DFT results

At the HSE06+D3 level, Nb₂Mo₂O₁₁ in R-3m, no. 166 shows a lattice constant a of 5.619 Å, a lattice constant c of 25.49 Å, a density of 3.958 g/cm³, a mean distance to the nearest neighbour of 1.792 Å and a mean spacing of the layers of 8.498 Å. According to GGA-PBEsol, a thin film exposing the (001) face of CrAl₁₂ (approx. thickness 8 Å, Ga instead of the outermost Al) has a mean distance to the nearest neighbour of 2.622 Å, a height between the outermost atoms of 6.328 Å and a distance from a replaced site to the nearest atom of the rest of the film of 2.625 Å. According to GGA-PBEsol, HfIrGe in Pnma, no. 62 has a volume of 16.2 Å³ per atom. According to PET-OMat-S (machine-learned potential), TiVIn in I4mm, no. 107 has an elastic Debye temperature of 299.1 K. At the HISS level, the point defect Si(C) in MgLa₂CoC in P4/mmm, no. 123 (1 in every 6 substituted) shows a density of states within about 0.4 eV of the Fermi level of 0.512 states/eV per atom. At the r2SCAN+SOC level, the point defect Ga(Si) (site 4 of 4) in WSi₄C₅ in R3m, no. 160 (1 in every 16 substituted) (remark: doubtful: it includes the strain energy of another functional's geometry) shows a substitution energy of 1.67 eV. At the GGA-PBEsol level, CsRb₂MgBr₅ in Immm, no. 71 shows a formation energy of -1.82 eV per atom. At the HISS+SOC level, a neutral S vacancy (site 1 of 2) in a sheet of HfTiSnS6 (36-atom cell) shows a calculated widest gap near the Fermi level of 1.334 eV and a calculated gap between filled and empty levels of 1.334 eV.